Simulation summary

Crystal, Space group, System, Functional, Result
Ca3Mg, No. 63, -, r²SCAN, longest Ca–X distance (X = first-shell neighbor) 4.336 Å
Ca5MgTe5S, No. 8, "(100) biaxial strain, ε = -0.75%", HSE06, longest Ca–X distance (X = first-shell neighbor) 3.308 Å; εzz (z normal to the (100) plane) 0.532 %
BaCa3Sn2Sb4, No. 5, under 1 GPa pressure, r²SCAN, longest Ca–X distance (X = first-shell neighbor) 3.487 Å; relative volume change -2.239 %
Ca2TiSnPN3, No. 6, "(001) biaxial strain, ε = -1.2%", HSE06, longest Ca–X distance (X = first-shell neighbor) 2.788 Å; εzz (z normal to the (001) plane) 1.032 %
Sr2CaBr6, No. 12, [001] axis strained uniaxially by -0.75%, HSE06+D3, longest Ca–X distance (X = first-shell neighbor) 2.943 Å; ⟨ε⊥⟩ 0.159 %
Ca2CdPSb, No. 36, [100] axis strained uniaxially by -1%, r²SCAN, longest Ca–X distance (X = first-shell neighbor) 3.604 Å; ⟨ε⊥⟩ 0.316 %
Ca3Ag4In2, No. 12, [100] axis strained uniaxially by -2.4%, r²SCAN, longest Ca–X distance (X = first-shell neighbor) 3.754 Å; ⟨ε⊥⟩ 0.811 %
Ca2MoO5, C2, -1.5% biaxial strain in the (001) plane, HSE06, longest Ca–X distance (X = first-shell neighbor) 2.620 Å; εzz (z normal to the (001) plane) 1.035 %